First-principles data

| Compound | System | Functional | Remark | Result |
|---|---|---|---|---|
| amorphous SiO2 with 4.1 OH per nm² | S atom (in a molecule with no bond to the surface; bonded to H and C; accepting an H bond from O, donating an H bond to O) of intact adsorbed PhSH, coverage 0.69 per nm² | r2SCAN+rVV10 | one small patch, and a learned potential made the glass; the surface is metastable, as it has a lower form | bond length S-H 1.35 Å; bond length S-C 1.77 Å; hydrogen-bond length from H to its acceptor (accepted from O) 2.16 Å; hydrogen-bond length from H to its acceptor (donated to O) 2.22 Å; height above the adsorbate-free surface's top heavy atom 0.9 Å |
| fluorinated monoclinic HfO2(-111), with 18.3 F per nm² | S atom (bonded to H and C, and to Hf of the surface) of intact adsorbed EtSH, coverage 0.76 per nm² | r2SCAN+rVV10 | the surface is metastable, as it has a lower form; a bond of the surface opens | bond length S-H 1.34 Å; bond length S-C 1.83 Å; bond length S-Hf (to the surface) 2.91 Å; height above the adsorbate-free surface's top heavy atom 0.7 Å |
| zinc-blende ZnS(110), with one H2S for each top Zn, a third of them split into SH and H | surface S atom (bonded to H and 3 Zn; 2.2 Å below the surface's top heavy atom; one of 2 alike) | r2SCAN+rVV10 | the surface is metastable, as it has a lower form | bond length S-H 1.35 Å; shortest bond length S-Zn 2.39 Å; longest bond length S-Zn 2.47 Å |
| clean AlN(10-10) | S atom (in SH; bonded to H, and to Al of the surface) of reacted H2S (split into SH (on Al) and H (on N)), θ = 1.08 nm⁻² | r2SCAN+rVV10 | other products may be lower | bond length S-H 1.35 Å; bond length S-Al (to the surface) 2.24 Å; height above the adsorbate-free surface's top heavy atom 2.3 Å |
| clean TiN(100) | S atom (bonded to H and C, and to Ti of the surface) of intact adsorbed MeSH, θ = 0.86 nm⁻² | r2SCAN+rVV10 | - | bond length S-H 1.35 Å; bond length S-C 1.81 Å; bond length S-Ti (to the surface) 2.66 Å; height above the adsorbate-free surface's top heavy atom 2.6 Å |
| Si-terminated bare CoSi2(111) surface (outermost trilayer Si-Co-Si) | S atom (bonded to H and C, and to Co of the surface) of intact adsorbed EtSH, θ = 0.91 nm⁻² | r2SCAN+rVV10 | - | bond length S-H 1.36 Å; bond length S-C 1.84 Å; bond length S-Co (to the surface) 2.23 Å; height above the adsorbate-free surface's top heavy atom 1.9 Å |
| amorphous Al2O3 with 7.2 OH groups/nm² | S atom (bonded to H and C, and to Al of the surface) of intact adsorbed MeSH, θ = 0.90 nm⁻² | r2SCAN+rVV10 | one small patch, and a learned potential made the glass; the surface is metastable, as it has a lower form | bond length S-H 1.34 Å; bond length S-C 1.82 Å; bond length S-Al (to the surface) 2.56 Å; height above the adsorbate-free surface's top heavy atom 0.4 Å |
| hydroxylated wurtzite ZnO(0001) surface with 5.6 OH per nm² in bridge sites | S atom (in SH; bonded to H, and to Zn of the surface; accepting an H bond from O) of reacted H2S (split into SH (on Zn) and H (on O)), θ = 0.92 nm⁻² | r2SCAN+rVV10 | the slab has an unscreened polarization field; other products may be lower | bond length S-H 1.35 Å; bond length S-Zn (to the surface) 2.30 Å; hydrogen-bond length from H to its acceptor (accepted from O) 2.26 Å; height above the adsorbate-free surface's top heavy atom 1.2 Å |
| bare NiAl(110) | S atom (bonded to 2 H, and to Ni of the surface) of intact adsorbed H2S, coverage 1.08 per nm² | r2SCAN+rVV10 | - | bond length S-H 1.35 Å; bond length S-Ni (to the surface) 2.26 Å; height above the adsorbate-free surface's top heavy atom 2.3 Å |